Relaxed structures from a DFT study of the ligand transfer F* + AlH(CH3)2 → H* + AlF(CH3)2, which hands H to a top Li atom (originally bonded to 5 F) on LiF(100)

They can include metastable forms and reference structures, such as a clean host or a free molecule. Learned potentials proposed many of the starting structures, and made any amorphous part.

A slab (AlC2F75H7Li75), relaxed in r2SCAN+rVV10 with the first 60 atoms held:
160
Lattice="11.5842 0 0 -5.4514 10.2214 0 0 0 25" pbc="T T F"
F 0 0 6
F 2.726 0.682 6.001
F 5.452 1.363 6.001
F 8.177 2.044 6.001
F -0.681 2.726 6
F 2.045 3.407 6.001
F 4.77 4.088 6
F 7.496 4.77 6
F -1.363 5.451 6
F 1.363 6.133 6.001
F 4.089 6.814 6
F 6.814 7.496 6
F -2.044 8.177 6
F 0.682 8.859 6
F 3.407 9.54 6
Li 7.155 0.34 6.057
Li 9.881 1.022 6.057
Li 1.022 1.703 6.057
Li 3.748 2.385 6.057
Li 6.473 3.066 6.057
Li 9.199 3.748 6.058
Li 0.341 4.429 6.057
Li 3.066 5.111 6.057
Li 5.792 5.792 6.057
Li -3.066 6.473 6.057
Li -0.341 7.155 6.058
Li 2.385 7.836 6.057
Li 5.111 8.518 6.057
Li -3.748 9.199 6.057
Li -1.022 9.881 6.058
Li 0 0 7.998
F 7.155 0.341 8.009
Li 2.725 0.681 7.998
F 9.881 1.022 8.008
Li 5.451 1.363 7.999
F 1.023 1.704 8.008
Li 8.177 2.044 7.998
F 3.748 2.385 8.009
Li -0.682 2.725 7.998
F 6.474 3.067 8.008
Li 2.044 3.407 7.998
F 9.2 3.748 8.008
Li 4.77 4.088 7.998
F 0.341 4.429 8.008
Li 7.495 4.77 7.998
F 3.067 5.111 8.009
Li -1.363 5.451 7.998
F 5.793 5.792 8.008
Li 1.363 6.133 7.998
F -3.066 6.474 8.008
Li 4.088 6.814 7.998
F -0.34 7.155 8.008
Li 6.814 7.495 7.998
F 2.385 7.837 8.009
Li -2.045 8.177 7.998
F 5.111 8.518 8.008
Li 0.681 8.858 7.998
F -3.747 9.199 8.008
Li 3.407 9.54 7.998
F -1.022 9.881 8.008
Li 7.155 0.344 9.994
F 2.725 0.682 9.989
Li 9.88 1.024 9.993
F 5.452 1.365 9.99
Li 1.022 1.704 9.992
F 8.178 2.044 9.99
Li 3.75 2.386 9.997
F -0.68 2.725 9.989
Li 6.471 3.066 9.997
F 2.047 3.412 9.996
Li 9.201 3.747 9.993
F 4.769 4.096 9.999
Li 0.341 4.432 9.997
F 7.492 4.773 9.996
Li 3.062 5.103 9.996
F -1.361 5.452 9.991
Li 5.798 5.787 9.993
F 1.371 6.135 9.999
Li -3.064 6.475 9.994
F 4.088 6.813 9.991
Li -0.339 7.153 9.997
F 6.808 7.493 9.996
Li 2.378 7.839 9.993
F -2.045 8.177 9.99
Li 5.114 8.522 9.991
F 0.686 8.857 9.996
Li -3.746 9.199 9.994
F 3.408 9.534 9.996
Li -1.024 9.883 9.993
F 6.129 10.215 9.993
Li 4.081 6.802 11.913
Li 0.005 0.008 11.979
F 7.153 0.34 11.974
Li 2.726 0.684 11.988
F 9.883 1.02 11.97
Li 5.45 1.366 11.989
F 1.018 1.697 11.965
Li 8.177 2.045 11.986
F 3.748 2.386 11.976
Li -0.68 2.727 11.988
F 6.477 3.069 11.973
Li 2.041 3.401 11.988
F 9.202 3.746 11.969
Li 4.764 4.096 12.013
F 0.341 4.429 11.975
Li 7.504 4.766 11.987
F 3.077 5.129 12.018
Li -1.359 5.451 11.987
F 5.773 5.809 12.012
Li 1.371 6.131 12.013
F -3.066 6.472 11.974
F -0.339 7.16 11.973
Li 6.817 7.494 11.996
F 2.409 7.827 12.012
Li -2.044 8.177 11.986
F 5.097 8.496 12.001
Li 0.674 8.864 11.986
F -3.751 9.201 11.971
Li 3.404 9.542 11.994
F -1.025 9.883 11.969
Li 7.153 0.359 13.94
Li 9.872 1.041 13.928
Li 1.019 1.698 13.931
Li 3.754 2.37 13.946
Li 6.473 3.056 13.934
Li 9.204 3.747 13.932
Li 0.324 4.427 13.945
Li -3.048 6.48 13.94
Li -0.35 7.15 13.934
Li 5.164 8.608 13.935
Li -3.729 9.2 13.928
Li -1.026 9.884 13.932
F 0.008 0.013 13.982
F 2.73 0.671 13.978
F 5.452 1.365 13.978
F 8.175 2.043 13.979
F -0.693 2.725 13.978
F 2.015 3.359 13.953
F 4.787 4.091 13.966
F 7.523 4.761 13.975
F -1.361 5.453 13.979
Li 5.9 5.747 13.986
F 1.356 6.149 13.965
F 6.816 7.507 13.956
Li 2.295 7.909 13.984
F -2.044 8.175 13.979
F 0.661 8.878 13.974
F 3.417 9.547 13.957
Li 2.976 4.96 14.062
F 4.106 6.845 14.317
H 3.09 5.153 16.042
Al 3.922 6.536 16.14
H 6.354 5.535 16.29
H 1.897 8.214 16.291
H 6.371 7.253 16.682
H 3.406 9.036 16.679
C 5.778 6.337 16.768
C 2.876 8.083 16.768
H 5.761 6.078 17.833
H 2.658 7.948 17.834

A slab (AlC2F75H7Li75), relaxed in r2SCAN+rVV10 with the first 60 atoms held:
160
Lattice="11.5842 0 0 -5.4514 10.2214 0 0 0 25" pbc="T T F"
F 0 0 6
F 2.726 0.682 6.001
F 5.452 1.363 6.001
F 8.177 2.044 6.001
F -0.681 2.726 6
F 2.045 3.407 6.001
F 4.77 4.088 6
F 7.496 4.77 6
F -1.363 5.451 6
F 1.363 6.133 6.001
F 4.089 6.814 6
F 6.814 7.496 6
F -2.044 8.177 6
F 0.682 8.859 6
F 3.407 9.54 6
Li 7.155 0.34 6.057
Li 9.881 1.022 6.057
Li 1.022 1.703 6.057
Li 3.748 2.385 6.057
Li 6.473 3.066 6.057
Li 9.199 3.748 6.058
Li 0.341 4.429 6.057
Li 3.066 5.111 6.057
Li 5.792 5.792 6.057
Li -3.066 6.473 6.057
Li -0.341 7.155 6.058
Li 2.385 7.836 6.057
Li 5.111 8.518 6.057
Li -3.748 9.199 6.057
Li -1.022 9.881 6.058
Li 0 0 7.998
F 7.155 0.341 8.009
Li 2.725 0.681 7.998
F 9.881 1.022 8.008
Li 5.451 1.363 7.999
F 1.023 1.704 8.008
Li 8.177 2.044 7.998
F 3.748 2.385 8.009
Li -0.682 2.725 7.998
F 6.474 3.067 8.008
Li 2.044 3.407 7.998
F 9.2 3.748 8.008
Li 4.77 4.088 7.998
F 0.341 4.429 8.008
Li 7.495 4.77 7.998
F 3.067 5.111 8.009
Li -1.363 5.451 7.998
F 5.793 5.792 8.008
Li 1.363 6.133 7.998
F -3.066 6.474 8.008
Li 4.088 6.814 7.998
F -0.34 7.155 8.008
Li 6.814 7.495 7.998
F 2.385 7.837 8.009
Li -2.045 8.177 7.998
F 5.111 8.518 8.008
Li 0.681 8.858 7.998
F -3.747 9.199 8.008
Li 3.407 9.54 7.998
F -1.022 9.881 8.008
Li 7.152 0.343 9.992
F 2.722 0.676 9.995
Li 9.881 1.024 9.994
F 5.45 1.364 9.99
Li 1.021 1.705 9.995
F 8.177 2.045 9.99
Li 3.748 2.385 9.993
F -0.681 2.724 9.99
Li 6.476 3.068 9.996
F 2.047 3.406 9.988
Li 9.198 3.747 9.997
F 4.774 4.095 9.996
Li 0.343 4.428 9.993
F 7.495 4.777 10
Li 3.065 5.111 9.994
F -1.366 5.454 9.996
Li 5.791 5.786 9.993
F 1.364 6.134 9.99
Li -3.058 6.469 9.996
F 4.095 6.816 9.996
Li -0.341 7.157 9.997
F 6.816 7.494 9.991
Li 2.383 7.835 9.993
F -2.052 8.175 9.999
Li 5.106 8.521 9.991
F 0.68 8.859 9.99
Li -3.743 9.204 9.993
F 3.411 9.538 9.994
Li -1.022 9.879 9.997
F 6.135 10.215 9.995
Li 6.827 7.489 11.914
Li 0.002 0.002 11.995
F 7.152 0.342 11.971
Li 2.729 0.686 11.987
F 9.877 1.018 11.971
Li 5.449 1.364 11.988
F 1.024 1.7 11.972
Li 8.175 2.048 11.987
F 3.747 2.385 11.969
Li -0.68 2.726 11.987
F 6.47 3.067 11.973
Li 2.046 3.407 11.986
F 9.2 3.746 11.975
Li 4.766 4.082 11.985
F 0.35 4.424 11.964
Li 7.499 4.777 12.013
F 3.07 5.111 11.973
Li -1.355 5.447 11.988
F 5.803 5.816 12.011
Li 1.363 6.132 11.987
F -3.083 6.484 12.018
Li 4.087 6.812 11.993
F -0.339 7.155 11.975
F 2.386 7.842 11.97
Li -2.05 8.171 12.014
F 5.133 8.505 12
Li 0.677 8.859 11.986
F -3.763 9.179 12.01
Li 3.396 9.547 11.98
F -1.025 9.884 11.974
Li 7.151 0.344 13.933
Li 9.879 1.036 13.929
Li 1.013 1.721 13.939
Li 3.745 2.387 13.934
Li 6.48 3.052 13.934
Li 9.202 3.733 13.945
Li 0.349 4.425 13.931
Li 3.048 5.112 13.942
Li -0.326 7.16 13.945
Li 2.37 7.832 13.928
Li 5.02 8.57 13.935
Li -1.007 9.882 13.935
F 2.735 0.708 13.975
F 5.456 1.361 13.982
F 8.178 2.042 13.979
F -0.681 2.716 13.978
F 2.037 3.411 13.978
F 4.751 4.068 13.975
F 7.481 4.761 13.965
F -1.314 5.422 13.952
Li 5.72 5.7 13.982
F 1.371 6.138 13.978
F 4.084 6.826 13.957
F -2.042 8.195 13.966
F 0.683 8.859 13.979
Li -3.701 9.306 13.99
F 3.392 9.549 13.983
F 6.122 10.219 13.957
Li -2.916 6.381 14.059
F 6.788 7.513 14.311
H -3.106 6.501 16.041
Al 7.093 7.33 16.135
H 5.436 5.294 16.295
H -3.521 9.78 16.265
H 4.587 6.798 16.642
H 6.36 9.765 16.711
C 5.546 6.282 16.758
C -4.297 9.187 16.763
H 5.663 6.083 17.83
H -4.004 9.166 17.819

A slab (F74HLi75), relaxed in r2SCAN+rVV10 with the first 60 atoms held:
150
Lattice="11.5842 0 0 -5.4514 10.2214 0 0 0 25" pbc="T T F"
F 0 0 6
F 2.726 0.682 6.001
F 5.452 1.363 6.001
F 8.177 2.044 6.001
F -0.681 2.726 6
F 2.045 3.407 6.001
F 4.77 4.088 6
F 7.496 4.77 6
F -1.363 5.451 6
F 1.363 6.133 6.001
F 4.089 6.814 6
F 6.814 7.496 6
F -2.044 8.177 6
F 0.682 8.859 6
F 3.407 9.54 6
Li 7.155 0.34 6.057
Li 9.881 1.022 6.057
Li 1.022 1.703 6.057
Li 3.748 2.385 6.057
Li 6.473 3.066 6.057
Li 9.199 3.748 6.058
Li 0.341 4.429 6.057
Li 3.066 5.111 6.057
Li 5.792 5.792 6.057
Li -3.066 6.473 6.057
Li -0.341 7.155 6.058
Li 2.385 7.836 6.057
Li 5.111 8.518 6.057
Li -3.748 9.199 6.057
Li -1.022 9.881 6.058
Li 0 0 7.998
F 7.155 0.341 8.009
Li 2.725 0.681 7.998
F 9.881 1.022 8.008
Li 5.451 1.363 7.999
F 1.023 1.704 8.008
Li 8.177 2.044 7.998
F 3.748 2.385 8.009
Li -0.682 2.725 7.998
F 6.474 3.067 8.008
Li 2.044 3.407 7.998
F 9.2 3.748 8.008
Li 4.77 4.088 7.998
F 0.341 4.429 8.008
Li 7.495 4.77 7.998
F 3.067 5.111 8.009
Li -1.363 5.451 7.998
F 5.793 5.792 8.008
Li 1.363 6.133 7.998
F -3.066 6.474 8.008
Li 4.088 6.814 7.998
F -0.34 7.155 8.008
Li 6.814 7.495 7.998
F 2.385 7.837 8.009
Li -2.045 8.177 7.998
F 5.111 8.518 8.008
Li 0.681 8.858 7.998
F -3.747 9.199 8.008
Li 3.407 9.54 7.998
F -1.022 9.881 8.008
F -0.001 0.001 9.994
Li 7.155 0.34 9.995
F 2.726 0.681 9.992
Li 9.882 1.022 9.995
F 5.453 1.363 9.995
Li 1.022 1.704 9.994
F 8.177 2.044 9.996
Li 3.749 2.385 9.994
F -0.683 2.726 9.995
Li 6.473 3.067 9.995
F 2.044 3.407 9.992
Li 9.2 3.749 9.995
F 4.771 4.088 9.994
Li 0.341 4.429 9.994
F 7.496 4.769 9.995
Li 3.067 5.111 9.992
F -1.363 5.451 9.994
Li 5.793 5.792 9.994
F 1.363 6.133 9.992
Li -3.066 6.474 9.994
F 4.089 6.814 9.992
Li -0.341 7.155 9.993
F 6.815 7.496 9.992
Li 2.386 7.837 9.994
F -2.044 8.177 9.991
Li 5.11 8.518 9.994
F 0.682 8.859 9.994
Li -3.747 9.199 9.993
F 3.407 9.541 9.995
Li -1.022 9.881 9.995
F 7.156 0.341 11.986
Li 2.726 0.681 11.988
F 9.88 1.023 11.985
Li 5.453 1.363 11.995
F 1.023 1.703 11.976
Li 8.178 2.044 11.982
F 3.748 2.385 11.976
Li -0.682 2.726 11.995
F 6.475 3.066 11.986
Li 2.045 3.407 11.987
F 9.199 3.747 11.985
Li 4.769 4.09 11.988
F 0.342 4.431 11.977
Li 7.497 4.769 11.995
F 3.067 5.111 11.976
Li -1.361 5.454 11.988
F 5.792 5.793 11.977
Li 1.363 6.133 11.988
F -3.065 6.475 11.977
Li 4.089 6.814 11.987
F -0.34 7.156 11.977
Li 6.815 7.496 11.987
F 2.384 7.835 11.977
Li -2.044 8.178 11.99
F 5.112 8.517 11.976
Li 0.681 8.857 11.988
F -3.747 9.199 11.977
Li 3.407 9.541 11.995
F -1.023 9.879 11.977
Li -5.45 10.22 11.987
Li 7.138 0.312 13.945
Li 9.908 1.006 13.945
Li 1.027 1.706 13.929
Li 3.743 2.382 13.93
Li 6.446 3.084 13.945
Li 9.217 3.777 13.945
Li 0.348 4.43 13.93
Li 3.068 5.11 13.93
Li 5.792 5.798 13.93
Li -3.069 6.48 13.93
Li -0.339 7.155 13.931
Li 2.388 7.83 13.93
Li 5.111 8.512 13.929
Li -3.75 9.201 13.93
Li -1.029 9.881 13.931
F 2.722 0.681 13.989
F 5.438 1.359 13.986
F -0.668 2.73 13.986
F 2.048 3.408 13.986
F 4.767 4.091 13.989
F 7.493 4.784 13.986
F -1.359 5.457 13.989
F 1.365 6.132 13.988
F 4.09 6.81 13.987
F 6.813 7.5 13.987
F -2.046 8.178 13.988
F 0.679 8.853 13.99
F 3.41 9.526 13.986
F -5.448 10.219 13.989
H 8.178 2.044 14.077
